DFT results

- YTaN2(0 1 0) surface [Pnma], 4.8 Å slab: r²SCAN average distance from each atom to its closest neighbor 2.049 Å, vertical distance between the film's topmost and bottommost nuclei 3.311 Å, min. internuclear distance 1.924 Å
- Y3NbO7 [C222_1], neutral V_Y (7-fold site), 44 atoms/cell: GGA-PBEsol net μ_spin per cell 3 Bohr magnetons, highest spin magnetic moment among all atomic sites 0.666 Bohr magnetons
- MgHfSb [Fmmm]: GGA-PBEsol θ_D^el 257.8 K
- Si8C7Ge [Pmm2]: r²SCAN length of lattice vector a 3.136 Å, b 6.401 Å, unit-cell parameter c 9.058 Å
- Ba2SrZn2Ga2(11-20) surface [R-3m], 9.0 Å slab: optB88-vdW (remark: doubtful: it includes the strain energy of another functional's geometry) surface formation energy 0.64 J/m2
- Ta3WMo(0 0 1) surface [C2/m], 11.1 Å slab: HSE06 (remark: doubtful: it includes the strain energy of another functional's geometry) surface formation energy 3.68 J/m2
- HfTaW2Si2(1 1 0) surface [Fmm2], 6.5 Å slab: GGA-PBEsol surface formation energy 2.53 J/m2
- In2Al5As6Sb [Cm], neutral Al_As (site 1 of 6), 42 atoms/cell: r²SCAN (remark: doubtful: the moment doesn't fit the electron count, so bands are partly filled on this k-mesh) calculated largest energy gap near the Fermi level 0.445 eV, calculated E_LUMO − E_HOMO 0.000 eV
- TiPtAu [I4mm]: PET-MAD-S 1.6 (machine-learned potential) heat of formation -0.75 eV per atom
- MgYAg6 [C2/m], Lu_Y, 1 out of 4: GGA-PBEsol energy of substitution -0.01 eV
- ordered Sn0.8Ge0.2SSe, neutral V_S (site 1 of 5) in a sheet, 30 atoms/cell: r²SCAN+rVV10 (remark: doubtful) work function 5.48 eV
- CaCo2SiP [I4mm]: GGA-PBEsol heat of formation -0.84 eV per atom